Simulation summary

Pd2Te3 (P63/mmc), treated as non-magnetic; r2SCAN+rVV10; theoretical density: 8.56 g cm⁻³; cohesive energy (E_coh): 3.62 eV per atom; density of states at the Fermi level: 0.533 per eV per atom
Cu2Pd2H (Cmce); r2SCAN meta-GGA; E_f: -0.09 eV per atom
LiLaCdTeO6 (R3); HSE06 hybrid DFT; calculated minimum direct band gap: 4.36 eV; calculated band-gap energy (incl. SOC): 4.26 eV
Mn2SrGe (C2/m); r2SCAN meta-GGA; mean atomic volume: 21.9 Å^3/atom
Nb3CaO8(001) (Cm); r2SCAN meta-GGA; surface energy σ: 0.70 J m⁻²
CsSrBi (Pnma), (100) surface; r2SCAN+rVV10; surface energy σ: 0.40 J m⁻²
Li3C2Br (Cm); r2SCAN meta-GGA; net spin moment: 0.00 μ_B/atom
TiEuPrO4 (Cc); PET-OMat, harmonic, on a structure that the potential relaxed and DFT didn't; lowest Γ-point optical phonon frequency from a machine-learned potential (negative if imaginary): 56 cm^-1; ML-potential frequency of the top Gamma-point phonon excluding the LO shift: 596 cm^-1; MLIP-predicted frequency of the softest cell-doubling mode (negative for an unstable mode): 36 cm^-1; MLIP minimum phonon frequency ω_min (negative if imaginary, otherwise 0): 0 cm^-1; phonon ω_max (MLIP): 596 cm^-1; ⟨ω_ph⟩ (ML potential): 264 cm^-1
2H-BaMnO3 (P63/mmc); r2SCAN+U; shear modulus μ: 26 GPa; E-modulus: 72 GPa
Mn6Nb6Ge4BSb (P-62m); r2SCAN meta-GGA; bulk modulus: 155 GPa
Sc3Ge (Pnma); r2SCAN meta-GGA; net spin moment: 0.00 μ_B/atom
TaMnBaN3 (P21); r2SCAN meta-GGA; mean atomic volume: 16.4 Å^3/atom
Zn3TeSe2 (P3m1); r2SCAN+rVV10; theoretical density: 5.49 g cm⁻³; cohesive energy (E_coh): 2.86 eV per atom
Mo2SiO7 (P2); r2SCAN+rVV10; theoretical density: 4.64 g cm⁻³; energy relative to competing phases: 49 meV/atom; cohesive energy (E_coh): 6.04 eV per atom; density of states at the Fermi level: 0.23 per eV per atom
La2SiN2S2 (P-1); r2SCAN+rVV10; theoretical density: 4.52 g cm⁻³; cohesive energy (E_coh): 6.08 eV per atom
Ga2RuO5 (P2/m); r2SCAN meta-GGA; maximum on-site magnetic moment: 1.16 μ_B; magnetisation μ_0M: 0.00 T